[DFT (LDA)] Zr₄I₄BrCl₃ (P1) (remark: doubtful: it includes the strain energy of another functional's geometry): ZrICl–ZrIBr mixing energy (Cm endmembers as reference) = 0.440 meV atom⁻¹